{"formula": "rhombohedral LaAlO3", "sg": "R-3c", "case": "vacancy of O, net spin 0 μB at charge +2 and 1 μB at charge +1", "xc": "DD-r2SCAN", "remark": "such values missed their lab check", "FWHM at 0 K of the luminescence from electron capture by a centre of charge +2 [eV]": 0.56, "PL FWHM (0 K, hole capture, initial charge +1) [eV]": 0.55}
{"formula": "rutile germania", "case": "Sb–As defect pair (Sb_Ge–As_Ge), charge 0, atom: As with 6 O at 1.91 to 2.14 Å, part of the defect", "xc": "PBEsol ΔSCF on r2SCAN geometries", "remark": "such values missed their lab check", "As 3d binding energy minus that of arsenic substituting for germanium in charge state +1 [eV]": -2.29}
{"formula": "reaction Ru(dmpd)2* → Ru(CH3C(CH)CHC(CH2)CH3)(dmpd)* + H* on Ru(0001) precovered with 7.5 O per nm²", "case": "1.59 nm² cell, dmpd: 2,4-dimethylpentadienyl", "xc": "rev-vdW-DF2", "stretched C-H bond length in the TS geometry (bond breaking) [Å]": 1.55, "abs(ν_imag) at the TS, rigid slab [cm^-1]": 582, "net charge on the adsorbate at the saddle point (Bader partitioning) [e]": 0.24, "ZPE correction to the forward barrier [eV]": -0.27}
{"formula": "titanium disilicide (TiSi2)", "sg": "Cmcm, orthorhombic", "case": "freestanding 1.82 nm thick membrane with (110) surface orientation, made, 32 atomic planes, both surfaces truncated at the Si plane 0.40 Å above the next Si plane, current in the [1-10] direction at 300 K", "xc": "PBEsol on rescaled r2SCAN geometries", "remark": "not checked against measurements", "width-normalised Sharvin conductance G_Sh/W [G₀/nm]": 4.65, "area-specific ballistic conductance G_bal/A [×10¹⁵ S/m²]": 0.199, "specific ballistic conductance (G/A) divided by its bulk value": 0.791, "σ/σ_bulk in the constant relaxation time approximation with τ = τ_bulk": 0.510}